formula	case	functional	remark	result
carbon substituting for oxygen together with added hydrogen near the amorphous HfO₂/amorphous In₃GaZn₂O₈ interface	6.4 Å into the amorphous In3GaZn2O8 from interface 2	HSE06	one site in one model; one charge is only metastable; the passivant doesn't stay bonded at the defect; includes a wider rearrangement of the stack; this method missed its lab check	ε(+7/+6) − E_VBM, a-In₃GaZn₂O₈ 3.92 eV; ε(+5/+4) − E_VBM, a-In₃GaZn₂O₈ 4.35 eV
carbon substituting for oxygen together with added hydrogen near the amorphous Al₂O₃/amorphous In₃GaZn₂O₈ interface	2.3 Å into the amorphous In3GaZn2O8 from interface 1	TASK	one site in one model; one charge is only metastable; includes a wider rearrangement of the stack; its depth differs with its charge; the same calculation in HSE06 missed its lab check	ε(+3/+2) − E_VBM, a-In₃GaZn₂O₈ 3.35 eV